- Nd₂Fe₁₂P₇ (P-6): r²SCAN largest spin moment within a sphere without 4f moments 2.88 μB
- double perovskite Ba₂DyReO₆: r²SCAN largest spin moment within a sphere without 4f moments 0.86 μB
- Pr₃Co₃Ga (Cmcm): r²SCAN largest spin moment within a sphere without 4f moments 1.55 μB, best other order less best altermagnet -112 meV per magnetic atom
- Ba2Nd2Co4O11 (P2/m): r2SCAN+U largest spin moment within a sphere without 4f moments 2.61 μB